Simulation summary

Q: What does SevenNet-l3i5 (machine-learned potential) give for Na2CdBr4 in Cmmm, orthorhombic?
A: The G_Hill is 7.36 GPa, the polycrystalline Young's modulus (Hill) is 18.89 GPa, the Poisson's ratio from the Hill-averaged bulk and shear moduli is 0.283, the polycrystalline longitudinal elastic wave velocity vl is 2.577 km/s, the aggregate shear-wave velocity VS is 1.417 km/s and the ΘD (elastic) is 149.8 K.

Task: estimate the r2SCAN meta-GGA result for LaAgF4 in P4/mmm, tetragonal.
Answer: G_Hill 24.31 GPa, polycrystalline Young's modulus (Hill) 65.73 GPa, elastic stiffness coefficient c11 142.6 GPa, elastic stiffness coefficient c12 62.79 GPa and elastic stiffness coefficient c13 46.51 GPa

Task: estimate the PET-OMat-S (machine-learned potential) result for MnTiCu in P4/nmm, tetragonal.
Answer: G_Hill 42.28 GPa, polycrystalline Young's modulus (Hill) 112.4 GPa, elastic stiffness coefficient c11 146.3 GPa, elastic stiffness coefficient c12 72.00 GPa, elastic stiffness coefficient c13 106.0 GPa and elastic stiffness coefficient c33 128.3 GPa

Q: What does SevenNet-l3i5 (machine-learned potential) give for Zr5W3 in P4/mmm, tetragonal (remark: doubtful: it relaxed to a cell whose proportions differ from the given one's by over 8%)?
A: The G_Hill is 22.49 GPa, the polycrystalline Young's modulus (Hill) is 63.45 GPa, the elastic stiffness coefficient c11 is 179.4 GPa, the elastic stiffness coefficient c12 is 133.3 GPa, the elastic stiffness coefficient c13 is 122.2 GPa and the elastic stiffness coefficient c33 is 109.2 GPa.